Calculated properties

We ran DFT-HSE06 on a neutral Cl vacancy in Cs2MoCl4I2 (I4/mmm) (36-atom cell) (remark: doubtful) and found that its theoretical widest band gap in the vicinity of the Fermi level is 0.574 eV.
We ran rev-vdW-DF2 on BiSbTe₃ (P2₁/m, #11) and found that its volume is 33.9 Å^3/atom.
We ran r2SCAN+rVV10 on TaNbMoMn(110) surface (P4mm, #99) (d_slab = 6.6 Å) and found that its highest spin moment of any atom is 3.426 μB.
When the (100) surface of MnFeAl (P4/nmm) (11.2 Å film) is calculated with DFT-PBEsol, the magnetization M is 0.96 μ_B/atom.
When Ta3V2S8 (C2/m) is calculated with DFT-r2SCAN, the magnetization M is 0.24 μ_B/atom.
When a 2D slab of ZrMoSe₄ (Cm, #8) (1 ML) is calculated with HSE06+D3(BJ), the theoretical band-gap energy is 0.79 eV.
We ran DFT-r2SCAN on LaYCu₂S₂Te₂ (Pc, #7) and found that its reciprocal of the direction-averaged inverse hole effective mass is 0.379 m_e, its G_VRH is 31.76 GPa, its isotropic Young's modulus in the Voigt–Reuss–Hill (VRH) scheme is 82.03 GPa, its enthalpy of mixing ΔH_mix from the P21/c end members YCuSTe and LaCuSTe is 7.218 meV per atom, its Hill-averaged Poisson ratio is 0.291 and its longitudinal sound velocity v_l (polycrystalline) is 4.190 km/s.
We ran DFT-r2SCAN on Fe substituting for Rh (11-fold site) in ZrRh5Si (P4/mmm) (1 in 20) and found that its average DOS within approximately ±0.4 eV of the Fermi level is 0.757 states/eV per atom, its spin polarization near the Fermi level is -0.51 %, its total spin moment per cell is 3.408 μB and its highest spin moment of any atom is 3.192 μB.